When Ru at the Σ5 (310)[001] symmetric tilt grain boundary in bcc W (substituting for W, 1.26 solute atoms per nm²) is calculated with DFT (r2SCAN), the closest Ru-W approach is 2.52 Å, the Q_Bader of solute Ru is -0.76 e and the grain boundary expansion relative to the clean boundary, measured along the boundary normal is -0.02 Å.